First-principles data

[v2-sregTM] Mo5Nb2V5 (C2/m), neutral antisite molybdenum on the niobium sublattice (Mo(Nb)), 36 atoms per supercell: density of states within about 0.4 eV of the Fermi level = 0.903 states/eV per atom
[DFT (PBEsol)] Ca5Cu2In (Fmmm), Ga substituting for In, 1 in 4: density of states within about 0.4 eV of the Fermi level = 0.687 states/eV per atom
[revTPSS] AsMg2Ni3 (R-3m), neutral antisite arsenic on the nickel sublattice (AsNi), 24 atoms per supercell: density of states within about 0.4 eV of the Fermi level = 0.461 states/eV per atom
[DFT (LDA)] ordered Nb3Te0.5Se0.5 (Pm-3): density of states within about 0.4 eV of the Fermi level = 0.532 states/eV per atom
[r2SCAN+D3(BJ)] As3Ca2Cu4Ge (P-4m2), neutral arsenic monovacancy (VAs) (5-fold site), 30 atoms per supercell: density of states within about 0.4 eV of the Fermi level = 0.288 states/eV per atom
[WC] AlGa3La2Rh4 (C222), gallium-site mercury (HgGa) (5-fold site), substituted fraction x = 1/9: density of states within about 0.4 eV of the Fermi level = 0.557 states/eV per atom
[r2SCAN+D3(BJ)-ATM] BaMg2AgGa (I4mm), neutral Ba vacancy, 25-atom cell: density of states within about 0.4 eV of the Fermi level = 0.566 states/eV per atom
[r2SCAN+SOC] Mg2La3In (C2/m), Tl substituting for In, 1 in 4: density of states within about 0.4 eV of the Fermi level = 0.922 states/eV per atom
[r2SCAN-L] AgAs2AuBa2 (P-6m2), neutral silver monovacancy (VAg), 24 atoms per supercell: density of states within about 0.4 eV of the Fermi level = 0.221 states/eV per atom
[hybrid DFT (HSE06)] Sc2AsSb (R-3m), Ge substituting for Sb, 1 in 7: density of states within about 0.4 eV of the Fermi level = 0.153 states/eV per atom
[DFT (PBEsol)] Sn3Ge7Si6 (Cm), neutral Sn vacancy (site 2 of 3), 32-atom cell: density of states within about 0.4 eV of the Fermi level = 0.206 states/eV per atom
[DFT (PBEsol)] Hf2NbS8Zr (P3m1): density of states within about 0.4 eV of the Fermi level = 0.232 states/eV per atom
[DFT (r2SCAN)] MnSe (R-3m), neutral antisite selenium on the manganese sublattice (SeMn) (7-fold site), 24 atoms per supercell (remark: not the ground state): density of states within about 0.4 eV of the Fermi level = 0.408 states/eV per atom, spin polarisation near the Fermi level = 18.40 %, net spin moment of the cell = 48.54 μB, largest spin moment on one atom = 4.310 μB
[hybrid DFT (HSE06)] V5Sb4 (I4/m), Nb substituting for V (12-fold site), 1 in 15: density of states within about 0.4 eV of the Fermi level = 0.483 states/eV per atom
[r2SCAN+SOC] Hf2IrSi2 (C2/m), silicon-site bismuth (BiSi), substituted fraction x = 1/12: density of states within about 0.4 eV of the Fermi level = 0.340 states/eV per atom
[rMS-RPBEl] AlSnV6 (Pm-3): density of states within about 0.4 eV of the Fermi level = 1.381 states/eV per atom